| compound | space group | case | theory | remark | result |
|---|---|---|---|---|---|
| (100) tetragonal CuRh₂W surface | I4/mmm | 5.8 Å thick film | r2SCAN | - | E_surf 2.88 J/m2 |
| tetragonal In₆La | P4/nbm | - | r2SCAN | - | lattice constant a 6.681 Å; c lattice constant 8.582 Å; mass per unit volume 7.177 g/cm³; mean nearest-neighbor separation 2.944 Å; smallest interatomic separation 2.764 Å |
| monoclinic Ba₄Bi₂S | C2/m | - | PET-OMat-S+D3(BJ) (machine-learned potential) | - | bulk modulus B_0 26 GPa |
| hexagonal InPb₃Zr₅ | P6₃/mcm | Cd_In center, substituted fraction x = 1/4 | r2SCAN+SOC | doubtful: it includes the strain energy of another functional's geometry | substitutional energy 0.46 eV |
| GeNi₅ | - | film with its surfaces parallel to the (100) planes, t ≈ 11 Å, outermost Ni atoms replaced with Pd | LDA | - | total magnetic moment per atom 0.03 μB per atom |
| tetragonal GaIrZr₄ | I422 | Zr_Ir× center, 24-atom supercell | MS-PBEl | - | electronic density of states near the Fermi level (within about 0.4 eV) 1.068 states/eV per atom |
| trigonal K₆O₂Se | P-31m | - | PBEsol | - | bulk modulus B_0 17 GPa |
| tetragonal Ba₄PSn | P4/mmm | - | r2SCAN | - | electronic density of states near the Fermi level (within about 0.2 eV) 0.592 states/eV per atom |
| Al₂CoY | - | film with its surfaces parallel to the (001) planes, t ≈ 14 Å, outermost Al atoms replaced with Si | HSE06 | - | electronic density of states near the Fermi level (within about 0.2 eV) 0.444 states/eV per atom |
| monoclinic ordered TiSi₀.₅Ge₁.₅ | Pm | - | LDA | doubtful: it includes the strain energy of another functional's geometry | mixing energy relative to TiSi₂ and TiGe₂ in the Cmcm structure 6.217 meV atom⁻¹ |
| (001) orthorhombic Ga₂Os surface | Fddd | 8.7 Å thick film | WC | doubtful: it includes the strain energy of another functional's geometry | E_surf 2.00 J/m2 |
| Pt8Ag | P-31m | (0001) surface, 6.8 Å film | MS1 | - | electronic density of states near the Fermi level (within about 0.2 eV) 2.139 states/eV per atom |